With ωB97X-D3(BJ), we obtain for gaseous SnBr4⁺ (doublet, cation of: tin tetrabromide) a min. Sn-Br distance (centre to ligand) of 2.371 Å, a largest Sn–Br separation between centre and ligand of 2.502 Å, a smallest Br–Sn–Br bond angle of 71 degrees and a widest Br–Sn–Br angle of 121 degrees.